First-principles data

According to rev-vdW-DF2//r2SCAN+rVV10, the reaction MoOCl4 → MoOCl3* + Cl* on monoclinic HfO2(-111) hydroxylated to 2.3 OH/nm² at terminal sites and 2.3 OH/nm² at bridging sites (1.31 nm² cell) (remark: not checked against measurements; other bonds change too) has a ΔEr for forming the adsorbed products from the non-interacting reactants of -2.27 eV.